Calculated properties

PBEsol predicts that the band of the Hf-Cl stretch of Cl bonded to Hf (mixed with the antisymmetric Hf-O stretch of OH bonded to two Hf; the higher in wavenumber of 2 such; one mode per cell) at the reacting site after the step O-HfCl3* + H2O → O-HfCl2(OH)* + HCl (earlier: HfCl4 binds at O-H and loses Cl as HCl) on amorphous HfO2 surface with 6.7 OH groups per nm² (cell area 1.2 nm²) (remark: not checked against measurements; one small patch, and a learned potential made the glass; the product may have lower forms; less sure, as it couples to atoms that were held) has an IR intensity per cell with the field normal to the surface of 29 km/mol.
r²SCAN gives vacancy-assisted La migration in cubic C1 Ti1 (space group Fm-3m) (substituting for Ti, as a complex with a vacant Ti site) a Bader atomic charge of lanthanum in the transition-state configuration of 1.37 e, a transition-state lanthanum magnetic moment of 0 μ_B, a saddle-point relaxation volume of 17.8 Å3, a closest La-C contact in the saddle-point configuration of 2.39 angstrom and a closest La-Ti contact in the saddle-point configuration of 2.90 angstrom.
r2SCAN ΔSCF on r2SCAN+rVV10 geometries gives a Cl atom (bonded to Si, and to Ti of the surface; one of 2 alike) of intact adsorbed SiMe2Cl2 on TiN(100) (clean surface) (at a coverage of 0.86/nm²) (remark: its lab check passed, but had no case like this; partly dissociated, with a bond stretched by over 18%; at best metastable, as a reacted form is lower) an EB(Cl 2p3/2) (EF = 0, calibrated to one experimental line) of 199.32 eV.
r2SCAN ΔSCF on HSE06 geometries gives a Ge atom (bonded to 1 F at 1.76 Å, 2 Si at 2.37 to 2.44 Å and 1 Ge at 2.47 Å; bonded to the added F; 1.5 Å into the Si0.25Ge0.75 from the interface) at a Ge dangling bond (backed by two Si and one Ge) with added F (charge 0; 0.6 Å into the Si0.25Ge0.75 from the interface) in a stack of SiO2 on unstrained Si0.25Ge0.75(001) (remark: atoms' shifts narrowly missed their lab check; one small model of the interface; the alloy is an ordered stand-in) a Ge 2p core-level shift relative to the mean binding energy inside defect-free Si0.25Ge0.75 of 0.47 eV.
r2SCAN on r2SCAN+rVV10 geometries gives a Cl atom (bonded to W, and to 2 Ru of the surface) of intact adsorbed WCl5 on Ru(0001)-(2×2) with 0.25 ML of O in hcp sites (at a coverage of 0.99/nm²) a ground-state Bader charge of Cl of -0.44 e, a net Bader charge of the core-ionized chlorine atom, core-hole charge included of -0.01 e and an adsorbate's uptake of Bader electrons in response to core ionisation (overstates the charge transfer) of 0.73.
detailed balance with unit sticking on RPBE//rev-vdW-DF2 gives the Si2Cl6 adsorbate on a Sc/Si-terminated ScSi(010) slab (bulk axes c < a < b) (remark: the same calculation in rev-vdW-DF2 missed its lab check on binding energies; some starts fell apart, so it may be short-lived) a log10 of the thermal desorption rate constant k_des in s⁻¹ at 200 °C of -5.7, a log10 of the thermal desorption rate constant k_des in s⁻¹ at 300 °C of -1.8 and a log10 of the thermal desorption rate constant k_des in s⁻¹ at 400 °C of 0.9.
rev-vdW-DF2 on r2SCAN+rVV10 geometries gives the reaction Ge-Ge + HF → Ge-F + H-Ge of one molecule with one Ge-Ge bond in amorphous GeSe (at one 2.59 Å bond picked for a low transition state, with the attacked Ge bonded to 2 Se and 1 Ge, and the leaving Ge to 3 Se and 1 Ge at angles of 107°, 116° and 122° to the bond) (remark: the same calculation in r2SCAN+rVV10 missed its lab check on reaction energies; a learned potential made the glass) a reaction energy relative to the gas-phase molecule and the pristine glass (negative = exothermic) of -0.20 eV.
HSE06 at r2SCAN's lattice gives a complex of a Mn dopant on a Ga site and a S dopant on a N site in Ga1 N1 (charge +1, Cs symmetry, local vibrational mode: the 3rd highest of 3, in a phonon gap) (remark: its lab check passed, but had no case like this) a mode frequency (harmonic) of 369 1/cm.
HSE06 on r2SCAN geometries gives an O atom (bonded to 2 In and 1 Ga; 3.19 Å from the defect) at an O vacancy (charge +2; the missing O was bonded to 1 Ga and 3 Zn; nearest metals Zn at 2.4 Å, Zn at 2.5 Å, Zn at 2.6 Å, Ga at 2.7 Å and In at 3.1 Å) in amorphous In-Ga-Zn-O (In:Ga:Zn = 3:2:1) (remark: such values missed their lab check; a learned potential made the glass) a ¹⁷O quadrupolar coupling constant C_Q of 5.46 MHz.
r2SCAN with HSE06 band edges gives a C dopant on a P site in tetragonal Al1 In1 P2 (space group P-4m2) (remark: this method missed its lab check) a maximum stable charge state of 0.00 e and a minimum stable charge q_min of -1 e.
RPBE//rev-vdW-DF2 predicts that adsorbed Mo(CH2CHCHCH2)3 on Mo(110) with preadsorbed NH at 9.1 per nm² (surface cell area 1.75 nm²) (remark: the same calculation in rev-vdW-DF2 missed its lab check on clean surfaces; an adsorbed state may be short-lived; the layer has a lower arrangement that the search missed; the clean surface was searched harder than the layer; it binds differently on the clean surface) has a change in adsorption energy relative to the clean surface (positive = weaker binding) of 4.10 eV.
HSE06 predicts that an O vacancy in a stack of monoclinic HfO2(010) between TiN(001) electrodes with 7.5 more O per nm² (9.6 Å from the electrode's outer plane at interface 1, in the monoclinic HfO2, at a site bonded to 4 Hf, 9.4×10¹³ per cm²) (remark: one site in one model; not checked against measurements) has an E_f at the electrode's EF (O2 molecule reference) of 6.40 eV, an energy change for transferring the O from this site into the electrode in place of an inner N, which shifts towards or into the interface (negative when favourable) of 5.83 eV, an energy to transfer this site's O onto an already vacant N site of the electrode (negative if energetically favourable) of 1.66 eV and an energy change on moving this site's O atom to the closer interface (negative if energetically favorable) of 4.13 eV.
r2SCAN+rVV10 predicts that an O vacancy defect near the polar-face SiO2/4H-SiC interface, model no. 4 (5.1 Å into the amorphous SiO2 from interface 1, the Si face, (0001), of 4H-SiC against SiO2, total charge 0, reaction: Si-Si + a free H atom → Si• + H-Si, or a bridge of H) (remark: one path at one site in one model; may include a change elsewhere in the stack; the start is hardly a minimum; not checked against measurements) has an initial-state energy referenced to the neutral site and a free hydrogen atom of -0.13 eV.
HSE06 on r2SCAN geometries gives the recoil ejection of SiI from the surface of Si(111), with one H on each top Si atom, then modified (H replaced by I: 5.2 per nm²) (kick along the outward normal to the group SiI as a whole, which has 3 Si-Si bonds to the surface and whose Si lies 2.45 Å below the highest atom, 1.15 nm² cell at 0 K) (remark: the same calculation in r2SCAN missed its lab check on differences between elements' cohesive energies) an unrelaxed removal energy of neutral SiI (all atoms fixed) of 6.08 eV.
r2SCAN with HSE06 band edges gives a Li dopant on a Ta site in orthorhombic Ta3N5 (4c site, 6-fold coordinated by nitrogen, average site–N distance 2.08 Å) (remark: a charge may not be stable) a (+2/+1) charge transition level above the VBM of 1.06 eV, a (+2/+1) charge transition level below the CBM of 1.21 eV, a (+1/-4) charge transition level above the VBM of 1.29 eV and a (+1/-4) charge transition level below the CBM of 0.98 eV.
B3LYP-D4/C-PCM gives the intermediate in the aqueous cleavage of the Si-O bond of Si(OH)3-OH by acetic acid (3 further explicit waters, etchant at 1 mol/L, associative path; at this point: adduct) an internuclear distance of the scissile Si–O bond to the leaving group of 1.844 angstrom.
HSE06 ΔSCF on r2SCAN+rVV10 geometries predicts that a C atom (in C6H15HfO3; bonded to 2 H, O and C; one of 3 alike) of the adsorbed product of the step O-H* + Hf(OEt)4 → O-Hf(OEt)3* + EtOH on (101)-oriented α-cristobalite SiO2 with a single-silanol surface concentration of 4.9 × 10¹⁴ cm⁻² (at a coverage of 0.61/nm²) (remark: not checked against measurements; the product may have lower forms) has a core-level C 1s binding-energy shift (relative to C bonded to 2 H, O and C in gaseous Hf(OEt)4) of -0.13 eV.
rev-vdW-DF2 predicts that an ordered monolayer of the thiol C12H26S (R-SH → RS* + ½ H2, R = dodecyl) on bare (110)-oriented RuAl surface (5.32 molecules per square nanometre, with 2 in the computational cell) (remark: not checked against measurements; r2SCAN+rVV10's magnetism here may be an artefact) has a ΔE_rxn per molecule (vs uncoated surface + gas, negative if favourable) of -2.93 eV, an energy change per unit area on reaction of the gas with the uncoated surface (negative if energy is released) of -15.6 eV/nm² and a Φ_bare of 4.94 eV.
HSE06 (relaxed in HSE06) gives the Cl_O defect in a-In-Ga-Zn-O with a cation ratio of In:Ga:Zn = 4:2:3 (remark: a learned potential made the glass; not checked against measurements; some of its traps are shallow in r2SCAN, and may ionise in a larger cell) a SD of the (+1/-1) CTL over sites of 0.13 eV.
HSE06 on r2SCAN geometries predicts that an O atom (bonded to 1 In and 3 Zn; 3.79 Å from the defect) at interstitial H (charge -1; as a hydroxyl; nearest metals Zn at 2.4 Å, In at 2.5 Å, Zn at 2.7 Å, In at 2.8 Å and In at 3.0 Å) in amorphous In-Ga-Zn-O (In:Ga:Zn = 4:1:1) (remark: such values missed their lab check; a learned potential made the glass; it may ionize in a larger cell; metals trap two of the electrons, and in HSE06 such forms are almost never as stable as charge +1) has a ¹⁷O quadrupolar coupling constant C_Q of 3.31 MHz.
r2SCAN with HSE06 band edges predicts that an As dopant on a Se site in cubic Mg1 Se4 Zn3 (space group P-43m) (alloy with an ordered atomic arrangement) (remark: the host's gap may be too narrow; this method missed its lab check) has an acceptor ionization energy (0/-1) of 0.97 eV and a (0/-1) charge transition level below the CBM of 1.67 eV.
rev-vdW-DF2 predicts that near-surface B out-diffusion in Cu(100) (1.7 B atoms/nm², from the lowest-energy site at a depth of 2.15–4.3 Å to the lowest-energy site within 2.15 Å below the surface) (remark: not checked against measurements; a whole plane shifted sideways, so it may depend on the slab's size) has an overall energy barrier without zero-point correction of 0.61 eV, a ZPE-corrected barrier minus uncorrected barrier of -0.04 eV and an attempt frequency at 300 °C of 9.4e+12 s⁻¹.
HSE06 ΔSCF on r2SCAN geometries predicts that the nearest metal to an H on metal at an O vacancy holding one H (charge +1) in amorphous In-Ga-Zn-O (In:Ga:Zn = 2:3:1) (remark: not checked against measurements; a learned potential made the glass; without the cell's charged background, about 0.2 eV higher per unit of positive charge; some sites include a lasting rearrangement of the glass) has an average Ga 2p binding energy shift for 20 sites occupied by Ga, with respect to the Ga average in the defect-free film of 0.12 eV, a minimum Ga 2p core-level shift (CLS) across 20 Ga sites, referenced to the mean Ga binding energy in the defect-free film of -0.60 eV, a shift in Ga 2p core-electron binding energy (ΔCEBE) from the Ga average of the film without defects, maximum of 20 gallium sites of 0.68 eV, a mean Ga 2p binding-energy shift of the 13 sites coordinated by 3 O and 1 H, referenced to the mean for Ga in the defect-free film of 0.14 eV and a mean Ga 2p binding-energy shift of the 7 sites coordinated by 4 O and 1 H, referenced to the mean for Ga in the defect-free film of 0.09 eV.
HSE06 on r2SCAN+rVV10 geometries predicts that Pca2₁ HfO2 with 12.5% Gd on cation sites, compensated by vacancies on 3.12% of O sites ((111)-oriented film at 0% epitaxial strain, biaxial, one Hf28Gd4O62 special quasirandom structure, uniform switching through the Pbcm phase, oxygen ions passing through the cation planes) (remark: not checked against measurements) has an energy barrier to polarisation reversal, ΔEb of 203.9 meV per formula unit.